First-principles data

| Formula | Symmetry | Case | Method | N(E) within ~0.4 eV of E_F [states/eV per atom] |
|---|---|---|---|---|
| Ca3Pt2Ga9 | C2/m | neutral Ga vacancy (5-fold site), 28-atom cell | rev-vdW-DF2 | 0.352 |